Computed values

- bare Ru(0001), ordered monolayer of the phosphonic acid C11H26NO3P (R-PO(OH)2 → RPO3H* + ½ H2, R = 11-aminoundecyl), 3.97 molecules per nm², 1 per cell: r2SCAN+rVV10 on rev-vdW-DF2 geometries (remark: this kind of calculation missed its lab check; such changes were mostly too negative) work function change upon coating -3.48 eV